Formula; Space group; Case; Theory; Result
Au5Cu intermetallic; R32, No. 155; -; PW91; volume per atom 17.1 Å^3/atom
magnesium copper oxide (MgCu7O8); Pm, No. 6; -; DFT (r2SCAN); calculated bandgap 0.00 eV
KYAu10 intermetallic; P6/mmm, No. 191; -; DFT (PBEsol); volume per atom 20.2 Å^3/atom
strontium zinc vanadium oxide (Sr3ZnV2O9); P-3m1, No. 164; -; DFT (r2SCAN); total magnetic moment per atom 0.00 Bohr magnetons per atom
AlCu; P4/mmm; -; DFT (PBEsol); lowest zone-center optical phonon frequency (negative if imaginary) 237.3 1/cm
CdSiNSb; P3m1, No. 156; -; DFT (LDA); calculated bandgap 0.00 eV
Sr2Co5Cd5; P-6m2; -; SevenNet-l3i5 (machine-learned potential); volume per atom 20.4 Å^3/atom
ordered MoS1.5Te0.5; P3m1, No. 156; -; PBE+D3(BJ); volume per atom 18.8 Å^3/atom
alpha-gallium mononitride; -; ε_biax = +0.5% in the (0001) plane; DFT (PBEsol); "strain energy 0.704 meV per atom; average in-plane normal stress (+ tensile, − compressive) 2.109 GPa"
NbMnN; I41md; +2% biaxial strain in the (001) plane, other dimensions held; DFT (PBEsol); total magnetic moment per atom 0.00 Bohr magnetons per atom
HfSSe; P3m1; -; DFT (LDA); lowest zone-center optical phonon frequency (negative if imaginary) 109.6 1/cm
In3GaSe4; P3m1; +0.75% uniaxial strain along [1-100]; PBE+D3(BJ); volume per atom 28.3 Å^3/atom